{"compound": "2H-Si0.5Ge0.5", "method": "GFN1-xTB (tight binding)", "Hill-averaged shear modulus GH [GPa]": 38.09, "E_Hill [GPa]": 97.86, "elastic stiffness constant C11 [GPa]": 133.2, "elastic stiffness constant C12 [GPa]": 52.27, "elastic stiffness constant C13 [GPa]": 39.72, "elastic stiffness constant C33 [GPa]": 151.8}
{"compound": "Si4TaTi2V", "space_group": "Pmmm, no. 47", "system": "+1.5% uniaxial strain along [010], other dimensions held", "method": "WC", "DOS within ~0.2 eV of EF [states/eV per atom]": 0.536}
{"compound": "Mo2N3W", "space_group": "C2/m, no. 12", "method": "PET-MAD-S 1.6 (machine-learned potential)", "mean atomic volume [Å³ per atom]": 10.0}
{"compound": "ordered Na2MgSe0.5S1.5", "space_group": "P1, no. 1", "method": "r²SCAN", "me* [m₀]": 0.31}
{"compound": "AsGa4", "space_group": "P-43m, no. 215", "method": "rSCAN", "DOS within ~0.2 eV of EF [states/eV per atom]": 0.359}
{"compound": "MnPtTe2", "space_group": "Imm2", "method": "PET-OMat-S (machine-learned potential)", "mean atomic volume [Å³ per atom]": 22.3}
{"compound": "O6Pb2SnZr", "space_group": "P4/mmm, no. 123", "method": "MACE-MPA-0 (machine-learned potential)", "remark": "without LO-TO splitting", "highest phonon wavenumber at q = 0 (without LO–TO splitting) [cm^-1]": 710}
{"compound": "ordered Rb0.5K0.5Br0.5I0.5", "space_group": "P4/mmm, no. 123", "method": "GGA-PBE", "mh* (harmonic average over directions) [m₀]": 1.297, "Hill-averaged shear modulus GH [GPa]": 5.90, "E_Hill [GPa]": 15.02, "elastic stiffness constant C11 [GPa]": 19.20, "elastic stiffness constant C12 [GPa]": 10.93}
{"compound": "Ag3Pt", "space_group": "Pm-3m, no. 221", "system": "+1.5% biaxial strain in the (001) plane", "method": "EAM (force field)", "mean atomic volume [Å³ per atom]": 16.1}
{"compound": "KLaO6Ru2", "space_group": "Amm2, no. 38", "method": "r²SCAN", "ΔEf [eV per atom]": -1.85}
{"compound": "HfS2Se2Sn", "system": "free-standing 2D crystal, +0.8% uniaxial strain in its plane, at right angles to a shortest lattice vector", "method": "TPSS", "remark": "doubtful", "work function Φ [eV]": 6.08}
{"compound": "HfTiNb2O8", "space_group": "C222", "method": "vdW-DF-cx", "max. atomic spin moment ms [μ_B]": 0.501}
{"compound": "Cu4Ni", "space_group": "C2/m, no. 12", "system": "+3% biaxial strain in the (001) plane", "method": "PET-OMAD-S (machine-learned potential)", "mean atomic volume [Å³ per atom]": 11.3}
{"compound": "ordered TaW1.5Mo0.5", "space_group": "Cmm2, no. 35", "method": "RPBE", "DOS within ~0.2 eV of EF [states/eV per atom]": 0.502}
{"compound": "ordered ScAl0.5Ga0.5O3", "space_group": "Cm, no. 8", "system": "at 4 GPa", "method": "GGA-PBEsol", "largest Sc–ligand distance in the first coordination shell [angstrom]": 2.213, "volume change [%]": -2.420}
{"compound": "InS", "space_group": "Fm-3m, no. 225", "method": "GGA-PBEsol", "DOS within ~0.2 eV of EF [states/eV per atom]": 0.486}